Simulation summary

Task: estimate the PBEsol ΔSCF on r²SCAN geometries result for a W atom (bonded to 2 O at 2.11 to 2.18 Å and 7 W at 2.64 to 3.23 Å; in the electrode's outer plane) in a stack of W(110)/m-HfO2(010)/W(110) stack with 5.6 extra O atoms per nm² (remark: atoms' shifts narrowly missed their lab check; one small model of the interface).
Answer: core-level W 4f7/2 binding energy (from the Fermi level, calibrated to one measured line) 31.36 eV, core-level W 4f binding-energy shift (relative to the mean line inside the electrode) 0.22 eV, initial-state part of the W 4f shift (relative to the mean line inside the electrode) 0.40 eV and final-state (screening) part of the W 4f shift (relative to the mean line inside the electrode) -0.18 eV

Task: estimate the RPBE ΔSCF on r²SCAN+rVV10 geometries result for a surface W atom (bonded to 10 W, and to C and O of the adsorbate; 0.1 Å above the adsorbate-free surface's top heavy atom) beside intact adsorbed acetone on clean (110) surface of tungsten (coverage 0.88 per nm²) (remark: its lab check passed, but had no case like this).
Answer: core-level W 4f7/2 binding energy (from the Fermi level, calibrated to one measured line) 31.31 eV and core-level W 4f7/2 binding-energy shift (relative to the substrate's own line) -0.08 eV

Task: estimate the r²SCAN ΔSCF on r²SCAN+rVV10 geometries result for a W atom (in F4W; bonded to 4 F, and to Ru of the surface) of reacted WF6 (split into F4W (on Al and Ru) and 2 × F (on Al and Ru)) on bare RuAl(110) surface (coverage 1.00 per nm²) (remark: its lab check passed, but had no case like this; its calibration, in a metal, may not carry over; other products may be lower; less sure for a transition metal in a compound).
Answer: core-level W 4f7/2 binding energy (from the Fermi level, calibrated to one measured line) 33.63 eV

Task: estimate the RPBE ΔSCF on r²SCAN+rVV10 geometries result for a W atom (bonded to 6 C) of intact adsorbed W(CO)6 on bare NiSi(010), in the setting Pnma, whose b is the shortest axis (coverage 0.89 per nm²) (remark: its lab check passed, but had no case like this; the thin slab distorts; the surface is metastable, as it has a lower form; its calibration, in a metal, may not carry over; a bond of the surface opens; less sure for a transition metal in a compound).
Answer: core-level W 4f7/2 binding energy (from the Fermi level, calibrated to one measured line) 31.23 eV

Q: What does r²SCAN ΔSCF give for a W atom (bonded to 14 W at 2.71 to 3.20 Å; 4.4 Å into the electrode from the electrode's outer plane) in a stack of W(110)/amorphous Al2O3/W(110) with an excess of 6.2 O atoms nm⁻² (remark: atoms' shifts narrowly missed their lab check; one small model of the interface; the stack has a lower, rebuilt form)?
A: The core-level W 4f7/2 binding energy (from the Fermi level, calibrated to one measured line) is 31.12 eV and the core-level W 4f binding-energy shift (relative to the mean line inside the electrode) is 0.00 eV.

Q: What does PBEsol ΔSCF on r²SCAN+rVV10 geometries give for a W atom (in C4O4W; bonded to 4 C, and to 3 Ir of the surface) of the adsorbed product of the step W(CO)5* → W(CO)4* + CO* (earlier: W(CO)6 dissociates at its bond to CO) on clean (111) surface of iridium (coverage 0.98 per nm²) (remark: its lab check passed, but had no case like this; its calibration, in a metal, may not carry over; the product may have lower forms; less sure for a transition metal in a compound)?
A: The core-level W 4f7/2 binding energy (from the Fermi level, calibrated to one measured line) is 30.94 eV.

Task: estimate the HSE06 ΔSCF on r²SCAN+rVV10 geometries result for a W atom (in F3W; bonded to 3 F, and to 3 O of the surface) of the adsorbed product of the step O-H* + (O)2WF4* → (O)3WF3* + HF (earlier: WF6 binds at O-H and loses F as HF, then the grafted group loses F as HF to another O-H) on amorphous SiO2 with 4.1 OH per nm² (coverage 0.69 per nm²) (remark: its lab check passed, but had no case like this; one small patch, and a learned potential made the glass; the surface is metastable, as it has a lower form; its calibration, in a metal, may not carry over; the product may have lower forms; less sure, as electrons probably drifted into a level that the hole pulls down; functionals disagree widely; less sure for a transition metal in a compound).
Answer: core-level W 4f7/2 binding energy (from the vacuum level of the adsorbate-free surface, calibrated to one measured line) 44.01 eV

Q: What does HSE06 ΔSCF on r²SCAN+rVV10 geometries give for a W atom (bonded to 6 C) of intact adsorbed W(CO)6 on bare Si(100), with buckled dimers (p(2×2)) (coverage 0.85 per nm²) (remark: its lab check passed, but had no case like this; its calibration, in a metal, may not carry over; at best metastable, as a reacted form is lower; less sure for a transition metal in a compound)?
A: The core-level W 4f7/2 binding energy (from the vacuum level of the adsorbate-free surface, calibrated to one measured line) is 36.79 eV.